intermetallic MnAgGa2 (space group P4/mmm, #123) by WC → magnetic moment 0.54 μB per atom
intermetallic TaIrAgAl (space group F-43m, #216) by SCAN (remark: doubtful: it includes the strain energy of another functional's geometry) → E_f -0.39 eV/atom
Cd3MgS2Se2 (space group Cmmm), +1% uniaxial strain along [010], other dimensions held by DFT (r2SCAN) → ⟨d_NN⟩ 2.745 angstrom, minimum first-shell coordination distance d_min of Mg 2.700 angstrom, maximum first-shell bond length around magnesium 2.790 angstrom
intermetallic Ca8Ni3Pt (space group Pm, #6), -0.8% uniaxial strain along [001] by DFT-PBEsol → atomic volume 28.0 A^3/atom